Simulation summary

Within HISS, Ti3RuCN3 (space group P4mm) (in the Ti3NbCN3 lattice) is found to have a D(E) averaged from about 0.2 eV below to about 0.2 eV above EF of 0.150 states/eV per atom.
MoAs2 (space group C2/m) ((001) plane strained biaxially by -1.6%) was studied in DFT (PBEsol), where its D(E) averaged from about 0.2 eV below to about 0.2 eV above EF equals 0.311 states/eV per atom, its strain energy Es equals 8.354 meV per atom and its average in-plane stress (tensile positive) equals -5.304 GPa.
Sr2Au (space group Cmce) (in the Ba2Au lattice) was studied in v2-sregTM, where its D(E) averaged from about 0.2 eV below to about 0.2 eV above EF equals 0.800 states/eV per atom.
AlYGaSn (space group Pmmm) was studied in DFT-LDA (remark: doubtful), where its D(E) averaged from about 0.2 eV below to about 0.2 eV above EF equals 0.324 states/eV per atom.
Within DFT (PBEsol), NbWAsP (space group Imm2) is found to have a D(E) averaged from about 0.2 eV below to about 0.2 eV above EF of 0.416 states/eV per atom, an average vF of 4.712 10⁵ m/s, a G_VRH of 114.3 GPa, a modulus of elasticity (Hill average) of 290.7 GPa, an orientationally averaged unscreened plasma frequency of 4.222 eV and a ρ0λ averaged over transport directions of 14.88 10⁻¹⁶ Ω m².
Within r2SCAN meta-GGA, V5RhZn2 (space group P-4m2) is found to have a D(E) averaged from about 0.2 eV below to about 0.2 eV above EF of 1.122 states/eV per atom.
Mo2CuAl (space group P4/mmm) was studied in DFT (PBEsol), where its D(E) averaged from about 0.2 eV below to about 0.2 eV above EF equals 0.492 states/eV per atom, its average vF equals 5.528 10⁵ m/s, its orientationally averaged unscreened plasma frequency equals 6.068 eV, its intraband plasma frequency ωp (E ∥ ab) equals 6.624 eV, its free-carrier plasma energy in the c direction equals 4.766 eV and its ρ0λ averaged over transport directions equals 9.185 10⁻¹⁶ Ω m².
MgPd3Ag2 (space group P-3m1) was studied in PBEsol+SOC, where its D(E) averaged from about 0.2 eV below to about 0.2 eV above EF equals 0.212 states/eV per atom.
Y3PdAg2 (space group P-3m1) was studied in DFT (PBEsol), where its D(E) averaged from about 0.2 eV below to about 0.2 eV above EF equals 0.673 states/eV per atom, its G_VRH equals 32.35 GPa, its modulus of elasticity (Hill average) equals 86.02 GPa, its elastic stiffness coefficient c11 equals 128.8 GPa, its elastic stiffness coefficient c12 equals 65.37 GPa and its elastic stiffness coefficient c13 equals 58.28 GPa.
Ba2Mg (space group I4/mmm) (in the Ba2Al lattice) was studied in PBEsol+D3+SOC, where its D(E) averaged from about 0.2 eV below to about 0.2 eV above EF equals 1.369 states/eV per atom and its average vF equals 3.118 10⁵ m/s.
IrGe2 (space group Pnnm) was studied in HSE06 hybrid DFT, where its D(E) averaged from about 0.2 eV below to about 0.2 eV above EF equals 0.291 states/eV per atom.
Si4GeC3 (space group P-43m) ((001) plane strained biaxially by +0.8%) was studied in optB88-vdW, where its D(E) averaged from about 0.2 eV below to about 0.2 eV above EF equals 0.102 states/eV per atom, its strain energy Es equals 1.548 meV per atom and its average in-plane stress (tensile positive) equals 2.392 GPa.
TiW (space group P21/m) was studied in DFT-LDA, where its D(E) averaged from about 0.2 eV below to about 0.2 eV above EF equals 1.151 states/eV per atom, its average vF equals 3.398 10⁵ m/s, its orientationally averaged unscreened plasma frequency equals 5.631 eV and its ρ0λ averaged over transport directions equals 6.993 10⁻¹⁶ Ω m².
Y2AlSi2 (space group Immm) ((001) plane strained biaxially by -0.5%) was studied in DFT-LDA, where its D(E) averaged from about 0.2 eV below to about 0.2 eV above EF equals 0.489 states/eV per atom, its strain energy Es equals 0.576 meV per atom and its average in-plane stress (tensile positive) equals -0.965 GPa.
Ti2In2N (space group R-3m) was studied in r2SCAN+SOC, where its D(E) averaged from about 0.2 eV below to about 0.2 eV above EF equals 0.534 states/eV per atom.
TaNiSi (space group F-43m) ((001) plane strained biaxially by +1%) was studied in HSE06 hybrid DFT, where its D(E) averaged from about 0.2 eV below to about 0.2 eV above EF equals 0.499 states/eV per atom, its average vF equals 5.188 10⁵ m/s, its strain energy Es equals 2.383 meV per atom and its average in-plane stress (tensile positive) equals 2.751 GPa.
Pd2B (space group Pnnm) (under uniaxial strain of +2% in the [001] direction, other dimensions fixed) was studied in DFT-LDA, where its D(E) averaged from about 0.2 eV below to about 0.2 eV above EF equals 0.287 states/eV per atom.
Within r2SCAN+SOC, Zn5AuCu2 (space group I4/mmm) is found to have a D(E) averaged from about 0.2 eV below to about 0.2 eV above EF of 0.226 states/eV per atom.
Si3CGe2 (space group I-4m2) (-3.6% [110] uniaxial strain) was studied in BLYP, where its D(E) averaged from about 0.2 eV below to about 0.2 eV above EF equals 0.059 states/eV per atom, its strain energy Es equals 9.800 meV per atom and its uniaxial normal stress (compression negative) equals -4.611 GPa.
Within optB86b-vdW, Ti3C2N (space group I4/mmm) (on the lattice of Zr3C2N) is found to have a D(E) averaged from about 0.2 eV below to about 0.2 eV above EF of 0.376 states/eV per atom.
WMn2Ga (space group Fm-3m) was studied in DFT-LDA, where its D(E) averaged from about 0.2 eV below to about 0.2 eV above EF equals 1.015 states/eV per atom, its average vF equals 2.108 10⁵ m/s, its spin polarisation near the Fermi level equals -25.23 % and its maximum local spin moment equals 0.300 Bohr magnetons.
Within BEEF-vdW, WNbRuCu (space group P2/m) is found to have a D(E) averaged from about 0.2 eV below to about 0.2 eV above EF of 0.731 states/eV per atom and an average vF of 4.380 10⁵ m/s.
PtPd3 (space group Cmmm) was studied in HSE06 hybrid DFT, where its D(E) averaged from about 0.2 eV below to about 0.2 eV above EF equals 1.374 states/eV per atom and its average vF equals 3.286 10⁵ m/s.
Within MS1, SnSiC (space group P-3m1) is found to have a D(E) averaged from about 0.2 eV below to about 0.2 eV above EF of 0.065 states/eV per atom.